Simulation summary

hybrid DFT (HSE06) gives a neutral Ni vacancy in CoNi2AgAl4 (P4/mmm) (32-atom cell) a DOS within ~0.4 eV of E$_F$ of 0.216 states/eV per atom, a spin polarization near the Fermi level of -8.57 %, a net μ$_{spin}$ per cell of 5.917 Bohr magnetons and a largest local spin magnetic moment μ$_{spin}$ of 1.448 Bohr magnetons.
SOGGA11 predicts that Se$_{O}$ (site 4 of 8) in ordered Hf$_{0.5}$Ti$_{0.5}$NbO$_4$ (Pm, No. 6) (1 of 16 replaced) has a DOS within ~0.4 eV of E$_F$ of 0.173 states/eV per atom.
DFT (r2SCAN) predicts that Hg substituting for Al (next to 1 Al and 4 Au) in Ba2Au2Al6Si3 (I4mm) (1 in 12) has a DOS within ~0.4 eV of E$_F$ of 0.317 states/eV per atom.
HISS gives O substituting for N in ScZrN2 (R-3m) (1 in 14) a DOS within ~0.4 eV of E$_F$ of 0.189 states/eV per atom.
hybrid DFT (HSE06) predicts that Pt$_{i}^{×}$ in Pt$_3$SrP (C2/m, No. 12) (supercell of 30 atoms) has a DOS within ~0.4 eV of E$_F$ of 0.223 states/eV per atom.
r2SCAN-L predicts that Ta substituting for Ti in Ti2Ru (I4/mmm) (1 in 18) has a DOS within ~0.4 eV of E$_F$ of 0.941 states/eV per atom.
DFT (PBEsol) predicts that Zr$_{Ti}$ (15-fold site) in PtTi$_3$O (I4/mcm, No. 140) (Zr doping level: 4.17%) has a DOS within ~0.4 eV of E$_F$ of 0.953 states/eV per atom.
DFT (PBEsol) gives Hg$_{Ag}$ (site 2 of 2) in Zn$_{12}$CuAg$_3$ (P4/mmm, No. 123) (Hg doping level: 8.33%) a DOS within ~0.4 eV of E$_F$ of 0.267 states/eV per atom.
DFT (r2SCAN) predicts that WNb$_4$Ge$_3$ (I4/mcm, No. 140) has a DOS within ~0.4 eV of E$_F$ of 0.525 states/eV per atom.
r2SCAN+D3(BJ) gives Al$_8$InSr$_5$ (R-3m, No. 166) a DOS within ~0.4 eV of E$_F$ of 0.420 states/eV per atom.
hybrid DFT (HSE06) gives Zr$_{Ti}$ in titanium disilicide (P3$_2$12, No. 153) (1 of 9 replaced) a DOS within ~0.4 eV of E$_F$ of 0.317 states/eV per atom.
DFT (r2SCAN) predicts that V$_{La}^{×}$ in Sn$_2$Pt$_4$LaCa (P-6m2, No. 187) (supercell of 32 atoms) has a DOS within ~0.4 eV of E$_F$ of 0.445 states/eV per atom.
TM predicts that O$_{i}^{×}$ in Au$_2$Pd$_2$Mo (P-3m1, No. 164) (supercell of 35 atoms) has a DOS within ~0.4 eV of E$_F$ of 0.691 states/eV per atom.
DFT (r2SCAN) predicts that Br$_{Te}$ (next to 3 Ag and 3 Sb) in Ag$_4$GeSb$_3$Te$_8$ (R-3m, No. 166) (1 of 16 replaced) has a DOS within ~0.4 eV of E$_F$ of 0.244 states/eV per atom.
DFT (r2SCAN) predicts that Mo substituting for V in Ti2VCN2 (I4/mmm) (1 in 5) has a DOS within ~0.4 eV of E$_F$ of 0.410 states/eV per atom.
vdW-DF2 predicts that a neutral Ti vacancy (site 3 of 4) in Ti4VAl2C3 (R3m) (40-atom cell) has a DOS within ~0.4 eV of E$_F$ of 0.426 states/eV per atom.
hybrid DFT (HSE06) gives Ti$_{Co}$ in Heusler Co$_2$MnSi (Fm-3m, No. 225) (1 of 16 replaced) a DOS within ~0.4 eV of E$_F$ of 0.216 states/eV per atom, a spin polarization near the Fermi level of 40.87 %, a net μ$_{spin}$ per cell of 41.06 Bohr magnetons and a largest local spin magnetic moment μ$_{spin}$ of 3.552 Bohr magnetons.
DFT (PBEsol) gives ordered Hf$_{0.5}$Zr$_{1.5}$MoGe$_2$ (Amm2, No. 38) a DOS within ~0.4 eV of E$_F$ of 0.376 states/eV per atom and a mixing energy relative to Hf$_2$MoGe$_2$ and Zr$_2$MoGe$_2$ in the P4/mbm structure of -0.372 meV/atom.
DFT (r2SCAN) predicts that Cd$_{In}$ in In$_3$AuRh$_2$Y$_3$ (P-62m, No. 189) (Cd doping level: 5.56%) has a DOS within ~0.4 eV of E$_F$ of 0.606 states/eV per atom.
MS-B86bl gives a neutral Te vacancy (site 3 of 3) in Mo2Re2S5Te3 (Pm) (48-atom cell) a DOS within ~0.4 eV of E$_F$ of 0.382 states/eV per atom.
DFT (PBEsol) gives V$_{Ag}^{×}$ in AgCrY$_2$C (P4/mmm, No. 123) (supercell of 30 atoms) a DOS within ~0.4 eV of E$_F$ of 0.636 states/eV per atom, a spin polarization near the Fermi level of -18.10 %, a net μ$_{spin}$ per cell of 13.86 Bohr magnetons and a largest local spin magnetic moment μ$_{spin}$ of 2.029 Bohr magnetons.
hybrid DFT (HSE06) predicts that Mg substituting for Zn in SrZnSn (P63/mmc) (1 in 8) has a DOS within ~0.4 eV of E$_F$ of 0.146 states/eV per atom.
DFT (PBEsol) gives Sb substituting for Ge (9-fold site) in Sr5Ge3 (I4/mcm) (1 in 12) (remark: doubtful: it relaxed to a cell whose proportions differ from the given one's by over 8%) a DOS within ~0.4 eV of E$_F$ of 0.436 states/eV per atom.
rev-vdW-DF2 gives Rb4PtAs2 (R-3m) a DOS within ~0.4 eV of E$_F$ of 0.673 states/eV per atom.